Q: What does LDA (VWN) give for a (110)-oriented L10 iron platinum surface (thickness t = 7.6 Å)?
A: The magnetic moment is 1.63 μ_B/atom.

Task: estimate the GGA-PBEsol result for I substituting for Te (I(Te)) (site 3 of 3) in a sheet of ordered HfTe1.5S1.5 (at an equibiaxial in-plane strain of +1%, 1 of every 12 replaced).
Answer: workfunction 4.78 eV

Task: estimate the MACE-MPA-0+D3(BJ) (machine-learned potential) result for ZrAsBr (P3m1).
Answer: heat of formation -1.01 eV/atom

Q: What does DFT-LDA give for the (11-20) surface of In2PAs (R3m) (4.3 Å film)?
A: The calculated bandgap is 1.66 eV.

Q: What does PBE+D3 give for a (11-20)-oriented wurtzite gallium arsenide surface (thickness t = 8.0 Å) (remark: doubtful: it includes the strain energy of another functional's geometry)?
A: The surface energy γ is 0.68 J m-2.
Experimentally, GaAs (zinc-blende, F-43m) has a surface energy of 0.86 J/m² ((110) face).

Task: estimate the HSE06+D3(BJ)-ATM result for a (10-10)-oriented w-aluminum nitride surface (thickness t = 10.8 Å).
Answer: calculated smallest valence-to-conduction band gap at the same k-point 3.970 eV
In the lab, bulk AlN (2H, P63mc) shows a band gap of 6.2 eV (300 K).

Q: What does GGA-PBE give for a (110)-oriented tetragonal CoRhAl2 surface (P4/mmm) (thickness t = 6.2 Å)?
A: The mean nearest-neighbour (NN) spacing is 2.488 Å, the separation of the film's two opposite outermost atomic planes is 4.251 Å and the smallest interatomic separation is 2.417 Å.

Task: estimate the GGA-PBE result for an ultrathin sheet of Bi2Sb2S3Te3 (remark: doubtful).
Answer: valence band maximum below the vacuum level 6.05 eV

Task: estimate the PET-OMat-S (machine-learned potential) result for TiPtSi2 (Pmn21).
Answer: atomic volume 14.5 Å^3/atom

Q: What does r²SCAN give for a (11-20)-oriented trigonal ordered AlP0.5Sb0.5 surface (P3m1) (thickness t = 18.4 Å)?
A: The valence band maximum below the vacuum level is 4.84 eV.

Q: What does PET-OMat-S (machine-learned potential) give for Bi substituting for Ta (Bi(Ta)) in trigonal TaNbS3Se (P3m1) (1/4 substitution) (remark: doubtful: it includes the strain energy of another functional's geometry)?
A: The substitutional energy is 4.42 eV.

Task: estimate the WC result for a (010)-oriented orthorhombic CrWB2 surface (Amm2) (thickness t = 9.1 Å) (remark: doubtful).
Answer: DOS near EF (about ±0.2 eV) 0.618 states/eV per atom

Task: estimate the GGA-PBE result for a (001)-oriented rock-salt tin carbide surface (thickness t = 7.1 Å) (remark: doubtful: it includes the strain energy of another functional's geometry).
Answer: surface energy γ 0.57 J m-2

Q: What does GGA-PBE give for a neutral vacant S site (Va(S)) in a sheet of WS2 (tungsten disulfide) (36-atom supercell at +1.2% equibiaxial in-plane strain, tungsten-rich environment)?
A: The E_f is 1.64 eV.

Q: What does GGA-PBE give for rhombohedral YAlIn2N4 (R-3m) (remark: doubtful: it includes the strain energy of another functional's geometry)?
A: The enthalpy of mixing ΔH_mix from the R-3m end members YIn3N4 and YAl3N4 is 75.22 meV per atom.

Task: estimate the MACE-MPA-0 (machine-learned potential) result for monoclinic Si5C3SnGe (Cm).
Answer: GH 44.12 GPa, Hill-averaged Young's modulus 117.4 GPa, highest Γ-point phonon frequency of the simulation cell 690.8 1/cm, ν (Hill average) 0.330, speed of sound (longitudinal, polycrystalline) 6.475 km/s and vt (polycrystal) 3.260 km/s